DFT results

Calculations on a Zn atom (bonded to 4 O; 2.67 Å from the defect) at an O vacancy (charge +2; the missing O was bonded to 1 Ga and 3 Zn; nearest metals Ga at 2.0 Å, Zn at 2.1 Å, Zn at 2.7 Å, Zn at 2.8 Å and Ga at 3.4 Å) in amorphous In-Ga-Zn-O (In:Ga:Zn = 1:3:6) with DFT (r2SCAN) (remark: such values missed their lab check; a learned potential made the glass) yield a quadrupole coupling C_Q of ⁶⁷Zn of 32.5 MHz and a field-gradient asymmetry η of 0.31.
With HSE06 on r2SCAN geometries, we obtain for a Zn atom (bonded to 4 O; 2.40 Å from the defect) at interstitial H (charge +1; as a hydroxyl; nearest metals Zn at 2.3 Å, Zn at 2.4 Å, Zn at 2.6 Å, Zn at 2.7 Å and Zn at 2.8 Å) in amorphous InZnO_x (In/Zn = 1/5) (remark: such values missed their lab check; a learned potential made the glass; includes a lasting rearrangement of the glass) a quadrupole coupling C_Q of ⁶⁷Zn of -20.4 MHz.
With DFT (r2SCAN), we obtain for a Zn atom (bonded to 4 O; 3.18 Å from the defect) at interstitial H (charge -1; as H on metal; nearest metals Zn at 1.6 Å, Zn at 1.7 Å, Zn at 2.8 Å, Zn at 3.1 Å and Zn at 3.2 Å) in amorphous GaZnO_x (Ga/Zn = 1/5) (remark: such values missed their lab check; a learned potential made the glass; usually not the lowest form at this charge; includes a lasting rearrangement of the glass) a quadrupole coupling C_Q of ⁶⁷Zn of -20.0 MHz and a field-gradient asymmetry η of 0.52.
Calculations on a Zn atom (bonded to 4 O; 3.36 Å from the defect) at an O vacancy holding one H (charge +1; as H on metal; the missing O was bonded to 4 Zn; nearest metals Zn at 1.9 Å, Zn at 2.0 Å, Zn at 2.1 Å, Zn at 2.7 Å and Zn at 3.4 Å) in amorphous InZnO_x (In/Zn = 1/3) with DFT (r2SCAN) (remark: such values missed their lab check; a learned potential made the glass) yield a quadrupole coupling C_Q of ⁶⁷Zn of 31.4 MHz and a field-gradient asymmetry η of 0.71.
With DFT (r2SCAN), we obtain for a Zn atom (neighbours O at 2.01, 2.03, 2.05, 2.08, 2.39 and 2.40 Å; nearest metal In at 3.11 Å; 3.78 Å from the defect) at an O vacancy (charge +2; the missing O was bonded to 2 In and 2 Zn; nearest metals Zn at 1.8 Å, Zn at 2.0 Å, In at 2.4 Å, In at 2.4 Å and Ga at 3.1 Å) in amorphous In-Ga-Zn-O (In:Ga:Zn = 5:1:3) (remark: such values missed their lab check; a learned potential made the glass; includes a lasting rearrangement of the glass) a quadrupole coupling C_Q of ⁶⁷Zn of 22.0 MHz and a field-gradient asymmetry η of 0.71.
With LAK on r2SCAN geometries, we obtain for a Zn atom (bonded to 3 O; to 4 O without the defect; 2.44 Å from the defect) at an O vacancy holding one H (charge +1; as H on metal; the missing O was bonded to 1 Ga and 2 Zn; nearest metals Ga at 1.8 Å, Zn at 1.9 Å, Zn at 2.4 Å, Zn at 3.3 Å and Zn at 3.4 Å) in amorphous GaZnO_x (Ga/Zn = 1/2) (remark: such values missed their lab check; a learned potential made the glass) a quadrupole coupling C_Q of ⁶⁷Zn of 58.4 MHz.
Calculations on a Zn atom (bonded to 4 O; 3.32 Å from the defect) at an O vacancy (charge +2; the missing O was bonded to 1 In and 3 Zn; nearest metals Zn at 1.8 Å, In at 2.5 Å, Zn at 2.5 Å, Zn at 2.6 Å and In at 3.3 Å) in amorphous In-Zn oxide (In:Zn = 1:2) with LAK on r2SCAN geometries (remark: such values missed their lab check; a learned potential made the glass; includes a lasting rearrangement of the glass) yield a quadrupole coupling C_Q of ⁶⁷Zn of -13.5 MHz.
Calculations on a Zn atom (bonded to 4 O; 3.25 Å from the defect) at an O vacancy (charge 0; the missing O was bonded to 3 In and 1 Zn; nearest metals In at 2.2 Å, In at 2.3 Å, Zn at 2.4 Å, Zn at 3.2 Å and Zn at 3.2 Å) in amorphous In-Ga-Zn-O (In:Ga:Zn = 2:1:3) with DFT (r2SCAN) (remark: such values missed their lab check; a learned potential made the glass; it may ionize in a larger cell; includes a lasting rearrangement of the glass; the sign means little, as η is near 1) yield a quadrupole coupling C_Q of ⁶⁷Zn of 19.9 MHz and a field-gradient asymmetry η of 0.93.
With LAK on r2SCAN geometries, we obtain for a Zn atom (bonded to 4 O; 2.88 Å from the defect) at an O vacancy (charge +2; the missing O was bonded to 2 Ga and 1 Zn; nearest metals Ga at 2.0 Å, Ga at 2.4 Å, Zn at 2.9 Å, Ga at 3.0 Å and Zn at 3.7 Å) in amorphous Ga-Zn oxide (Ga:Zn = 2:1) (remark: such values missed their lab check; a learned potential made the glass; includes a lasting rearrangement of the glass) a quadrupole coupling C_Q of ⁶⁷Zn of -16.8 MHz.
Calculations on a Zn atom (with a share of the trapped electrons; neighbours O at 1.99, 2.03 and 2.13 Å; nearest metal Zn at 2.63 Å; 1.54 Å from the defect) at an O vacancy (charge 0; the missing O was bonded to 1 Ga and 3 Zn; nearest metals Zn at 1.5 Å, Zn at 1.6 Å, Zn at 1.9 Å, Ga at 1.9 Å and Zn at 3.7 Å) in amorphous Ga-Zn oxide (Ga:Zn = 1:1) with DFT (r2SCAN) (remark: such values missed their lab check; a learned potential made the glass) yield a quadrupole coupling C_Q of ⁶⁷Zn of 23.3 MHz and a field-gradient asymmetry η of 0.57.
With DFT (r2SCAN), we obtain for a Zn atom (bonded to 5 O at 2.02 to 2.16 Å) in amorphous GaZnO_x (Ga/Zn = 5/1) (defect-free, quenched sample 8) (remark: such values missed their lab check; a learned potential made the glass) a quadrupole coupling C_Q of ⁶⁷Zn of 11.5 MHz and a field-gradient asymmetry η of 0.46.
With DFT (r2SCAN), we obtain for a Zn atom (bonded to 3 O; to 4 O without the defect; 1.99 Å from the defect) at an O vacancy (charge 0; the missing O was bonded to 1 In and 3 Zn; nearest metals In at 1.9 Å, Zn at 2.0 Å, Zn at 2.3 Å, Zn at 2.4 Å and In at 2.9 Å) in amorphous InZnO_x (In/Zn = 1/1) (remark: such values missed their lab check; a learned potential made the glass; it may ionize in a larger cell) a quadrupole coupling C_Q of ⁶⁷Zn of 13.2 MHz and a field-gradient asymmetry η of 0.61.
Calculations on a Zn atom (bonded to 4 O; 3.14 Å from the defect) at interstitial H (charge +1; as a hydroxyl; nearest metals Zn at 2.3 Å, Zn at 2.5 Å, Zn at 2.8 Å, Ga at 3.1 Å and Zn at 3.1 Å) in amorphous In-Ga-Zn-O (In:Ga:Zn = 3:1:2) with DFT (r2SCAN) (remark: such values missed their lab check; a learned potential made the glass) yield a quadrupole coupling C_Q of ⁶⁷Zn of -20.0 MHz and a field-gradient asymmetry η of 0.83.
Calculations on a Zn atom (bonded to 4 O; 3.57 Å from the defect) at an O vacancy with one H 2.6 Å away (charge -1; as H on metal; the missing O was bonded to 1 In, 1 Ga and 1 Zn; the metals nearest to the vacant site are In at 1.5 Å, Ga at 1.6 Å, Ga at 2.6 Å, Ga at 3.5 Å and Ga at 3.6 Å) in amorphous InGaZnO4 with HSE06 on r2SCAN geometries (remark: such values missed their lab check; a learned potential made the glass; the structure isn't a minimum in HSE06; metals trap two of the electrons, and in HSE06 such forms are almost never as stable as charge +1) yield a quadrupole coupling C_Q of ⁶⁷Zn of 22.6 MHz.
With DFT (r2SCAN), we obtain for a Zn atom (bonded to 4 O; 2.97 Å from the defect) at interstitial H (charge -1; as H on metal; nearest metals Zn at 1.7 Å, In at 1.9 Å, Zn at 2.8 Å, Zn at 3.0 Å and Zn at 3.4 Å) in amorphous InZnO_x (In/Zn = 2/1) (remark: such values missed their lab check; a learned potential made the glass; usually not the lowest form at this charge; includes a lasting rearrangement of the glass) a quadrupole coupling C_Q of ⁶⁷Zn of 21.5 MHz and a field-gradient asymmetry η of 0.56.
With LAK on r2SCAN geometries, we obtain for a Zn atom (neighbours O at 1.97, 1.99 and 2.05 Å; H at 1.64 Å; nearest metal Zn at 2.83 Å; 1.64 Å from the defect) at interstitial H (charge -1; as H on metal; nearest metals Zn at 1.6 Å, In at 2.0 Å, In at 3.3 Å, In at 3.3 Å and Zn at 3.4 Å) in amorphous In-Ga-Zn-O (In:Ga:Zn = 5:1:6) (remark: such values missed their lab check; a learned potential made the glass; usually not the lowest form at this charge) a quadrupole coupling C_Q of ⁶⁷Zn of -16.2 MHz and a field-gradient asymmetry η of 0.85.
With LAK on r2SCAN geometries, we obtain for a Zn atom (bonded to 4 O; 3.38 Å from the defect) at an O vacancy holding one H (charge -1; as H on metal; the missing O was bonded to 1 Ga and 2 Zn; nearest metals Zn at 1.4 Å, Ga at 1.8 Å, Zn at 2.0 Å, Zn at 3.4 Å and In at 3.6 Å) in amorphous In-Ga-Zn oxide (In:Ga:Zn = 1:1:4) (remark: such values missed their lab check; a learned potential made the glass; it may ionize in a larger cell; metals trap two of the electrons, and in HSE06 such forms are almost never as stable as charge +1; the sign means little, as η is near 1) a quadrupole coupling C_Q of ⁶⁷Zn of -14.6 MHz.
With LAK on r2SCAN geometries, we obtain for a Zn atom (neighbours O at 1.86, 1.86 and 1.87 Å; nearest metal Zn at 2.93 Å; 2.38 Å from the defect) at an O vacancy (charge +2; the missing O was bonded to 1 Ga and 2 Zn; nearest metals Zn at 2.4 Å, Zn at 2.5 Å, Ga at 3.0 Å, Zn at 3.1 Å and Ga at 3.3 Å) in amorphous In-Ga-Zn oxide (In:Ga:Zn = 1:1:2) (remark: such values missed their lab check; a learned potential made the glass) a quadrupole coupling C_Q of ⁶⁷Zn of 62.3 MHz and a field-gradient asymmetry η of 0.05.
With DFT (r2SCAN), we obtain for a Zn atom (bonded to 4 O at 1.94 to 2.01 Å) in amorphous In-Ga-Zn oxide (In:Ga:Zn = 2:3:1) (defect-free, quenched sample 8) (remark: such values missed their lab check; a learned potential made the glass) a quadrupole coupling C_Q of ⁶⁷Zn of 14.9 MHz and a field-gradient asymmetry η of 0.87.